The (001) surface of tetragonal SrAu₂Ga₂ (P4/nmm, no. 129) (terminated by Ga over 2 Au and, on the other side, terminated by Sr over Au) was studied in r²SCAN, where its mean surface energy equals 0.96 J/m² and its mean tensile surface stress averaged over directions equals -0.1 N/m.
The (0001) surface of Mn2Co4GaSi (R-3m) (ending in Co over Mn and, on the other side, ending in Ga over Co) was studied in r²SCAN, where its mean surface energy equals 2.73 J/m² and its mean tensile surface stress averaged over directions equals 1.3 N/m.
Within r2SCAN+rVV10, the (001) surface of Sn5Se7 (C2/m) (ending in Se over Sn) is found to have a mean surface energy of 0.25 J/m² and a mean tensile surface stress averaged over directions of 0.2 N/m.
The (111) surface of ScCu2Al (Fm-3m) (ending in Cu over Al and, on the other side, ending in Sc over Cu) was studied in r²SCAN, where its mean surface energy equals 1.68 J/m² and its mean tensile surface stress averaged over directions equals 3.1 N/m.
Within r2SCAN+rVV10, the (011̄2) surface of rhombohedral ScInTe₂ (R3m, no. 160) (terminated by half a plane of In over Te) is found to have a mean surface energy of 0.52 J/m² and a mean tensile surface stress averaged over directions of 0.6 N/m.
The (201̄) surface of monoclinic MgAu₄Al (C2/m, no. 12) (terminated by Au over Al and, on the other side, terminated by Au over Mg) was studied in r²SCAN, where its mean surface energy equals 1.12 J/m² and its mean tensile surface stress averaged over directions equals 2.5 N/m.
The (211) surface of tetragonal CdAs₂ (I4₁22, no. 98) (terminated by half a plane of Cd over As) was studied in r2SCAN+rVV10, where its mean surface energy equals 0.78 J/m² and its mean tensile surface stress averaged over directions equals 0.4 N/m.
The (111) surface of cubic PrAu₂In (Fm3̄m, no. 225) (terminated by In over Au and, on the other side, terminated by Au over Pr) was studied in r²SCAN, where its mean surface energy equals 1.00 J/m² and its mean tensile surface stress averaged over directions equals 1.3 N/m.
The (0001) surface of rhombohedral Ag₂MnTeO₆ (R3, no. 146) (terminated by Ag over 3 O and Te and, on the other side, terminated by Ag over 3 O and Mn) was studied in r2SCAN+U, where its mean surface energy equals 0.47 J/m² and its mean tensile surface stress averaged over directions equals -1.1 N/m.
Within r²SCAN, the (001) surface of Ba3Mg7In4 (C2/m) (ending in Mg over Mg and Mg and, on the other side, ending in Mg over Mg and BaIn) is found to have a mean surface energy of 0.61 J/m² and a mean tensile surface stress averaged over directions of 0.5 N/m.
The (100) surface of cubic ordered AlSb₀.₁₂₅As₀.₈₇₅ (F4̄3m, no. 216) (terminated by half a plane of Al over 4 As and, on the other side, terminated by half a plane of Al over SbAs₃) was studied in r²SCAN, where its mean surface energy equals 1.11 J/m², its empty surface states below conduction bottom equals 0.23 eV and its mean tensile surface stress averaged over directions equals -0.2 N/m.
Within r²SCAN, the (101) surface of tetragonal ordered Ge₀.₇₅Si₀.₂₅ (P4̄m2, no. 115) (terminated by half a plane of Ge over GeSi) is found to have a mean surface energy of 1.32 J/m² and a mean tensile surface stress averaged over directions of 0.7 N/m.
Within r²SCAN, the (112̄1) surface of hexagonal YbPdPb (P6̄2m, no. 189) (terminated by Pd over Pb and, on the other side, terminated by 2 Pd over 2 Yb) is found to have a mean surface energy of 0.82 J/m² and a mean tensile surface stress averaged over directions of 1.1 N/m.
The (100) surface of Pr4Bi3 (I-43d) (ending in Bi over 2 Pr and, on the other side, ending in 2 Pr over 2 Bi) was studied in r2SCAN+rVV10, where its mean surface energy equals 0.97 J/m² and its mean tensile surface stress averaged over directions equals 0.3 N/m.
Experimentally, W (Im-3m) has a mean surface energy of 2.8 J/m² (solid-vapor surface). Within r²SCAN, the (111) surface of cubic W (Pm3̄n, no. 223) (terminated by W over 3 W and, on the other side, terminated by 3 W over W) is found to have a mean surface energy of 3.95 J/m² and a mean tensile surface stress averaged over directions of 3.6 N/m.
Within r²SCAN, the (001) surface of orthorhombic Dy₃Cu₄Sn₄ (Immm, no. 71) (terminated by Dy over 2 Cu and, on the other side, terminated by DySn₂ over Dy) is found to have a mean surface energy of 1.31 J/m² and a mean tensile surface stress averaged over directions of 1.0 N/m.
The (110) surface of cubic Y₆Zn₂₃ (Fm3̄m, no. 225) (terminated by half a plane of Zn over 2 Y and, on the other side, terminated by half a plane of Zn over Y₂Zn₁₁) was studied in r²SCAN, where its mean surface energy equals 1.30 J/m² and its mean tensile surface stress averaged over directions equals 1.5 N/m.
Within r2SCAN+rVV10, the (110) surface of Ag2HgSnTeSe3 (Cm) (ending in half a plane of Te over Ag and, on the other side, ending in half a plane of Te over Hg) is found to have a mean surface energy of 0.47 J/m² and a mean tensile surface stress averaged over directions of 0.3 N/m.
The (100) surface of cubic TaW₇ (Im3̄m, no. 229) (terminated by 4 W over TaW₃ and, on the other side, terminated by TaW₃ over 4 W) was studied in r²SCAN, where its mean surface energy equals 4.37 J/m² and its mean tensile surface stress averaged over directions equals 3.3 N/m.
The (11-20) surface of SrGe7P12 (R-3) (ending in Ge over P and, on the other side, ending in P over P and SrGe) was studied in r²SCAN, where its mean surface energy equals 0.68 J/m², its empty surface states below conduction bottom equals 0.58 eV and its mean tensile surface stress averaged over directions equals 1.0 N/m.
Within r²SCAN, the (111̄) surface of monoclinic LaAu₃Ge (Cm, no. 8) (terminated by Au over Ge and, on the other side, terminated by Au over La) is found to have a mean surface energy of 0.85 J/m² and a mean tensile surface stress averaged over directions of 0.5 N/m.
The (110) surface of tetragonal CuHg₂BSe₄ (I4̄, no. 82) (terminated by Se over CuHg and, on the other side, terminated by Se over HgB) was studied in r²SCAN, where its mean surface energy equals 0.28 J/m² and its mean tensile surface stress averaged over directions equals 0.4 N/m.
Within r²SCAN, the (110) surface of Zn8TeSe7 (F-43m) (ending in Zn4TeSe3 over Zn4Se4 and, on the other side, ending in Zn4Se4 over Zn4TeSe3) is found to have a mean surface energy of 0.38 J/m² and a mean tensile surface stress averaged over directions of 0.4 N/m.
The (101̄1) surface of hexagonal Ir (P6₃/mmc, no. 194) (terminated by Ir over Ir and Ir) was studied in r²SCAN, where its mean surface energy equals 2.74 J/m² and its mean tensile surface stress averaged over directions equals 4.0 N/m.
Within r²SCAN, the (0001) surface of CaRh3B2 (P6/mmm) (ending in CaB2 over 3 Rh and, on the other side, ending in 3 Rh over CaB2) is found to have a mean surface energy of 2.31 J/m² and a mean tensile surface stress averaged over directions of -0.4 N/m.
The (101̄1) surface of rhombohedral Ir₃Se₈ (R3̄, no. 148) (terminated by 2 Se over 2 Ir and, on the other side, terminated by 2 Se over Ir) was studied in r²SCAN, where its mean surface energy equals 0.77 J/m² and its mean tensile surface stress averaged over directions equals 1.2 N/m.
The (0001) surface of rhombohedral Mg₂PtZn₃ (R3̄m, no. 166) (terminated by half a plane of Zn over Mg) was studied in r²SCAN, where its mean surface energy equals 1.31 J/m² and its mean tensile surface stress averaged over directions equals 1.8 N/m.
Within r2SCAN+rVV10, the (301̄) surface of monoclinic ordered Cd₀.₅Zn₀.₅Se (Cm, no. 8) (terminated by Cd₂Zn₂Se₃ over Se and, on the other side, terminated by Se over Cd₂Zn₂Se₃) is found to have a mean surface energy of 0.52 J/m² and a mean tensile surface stress averaged over directions of 0.3 N/m.
Within r²SCAN, the (100) surface of cubic YV₂Al₂₀ (Fd3̄m, no. 227) (terminated by Y (out of YAl₄) over 4 Al and, on the other side, terminated by 2 Al over 4 Al (out of YAl₄) and 2 Al) is found to have a mean surface energy of 1.22 J/m² and a mean tensile surface stress averaged over directions of 2.6 N/m.
The (101) surface of tetragonal NpCu₄Al₈ (I4/mmm, no. 139) (terminated by Al over Cu₂Al₂ and, on the other side, terminated by Al over NpCu₂Al₂) was studied in r²SCAN, where its mean surface energy equals 1.37 J/m² and its mean tensile surface stress averaged over directions equals 1.7 N/m.
The (100) surface of cubic Pa₃Sb₄ (I4̄3d, no. 220) (terminated by Pa over 2 Sb and, on the other side, terminated by 2 Sb over 2 Pa) was studied in r2SCAN+rVV10, where its mean surface energy equals 1.21 J/m² and its mean tensile surface stress averaged over directions equals 0.2 N/m.
Within r²SCAN, the (110) surface of Tb4FeGa12 (Im-3m) (ending in half a plane of Ga over Tb2Ga2 and, on the other side, ending in half a plane of Ga over 2 Ga and Tb2FeGa2) is found to have a mean surface energy of 1.24 J/m² and a mean tensile surface stress averaged over directions of 0.7 N/m.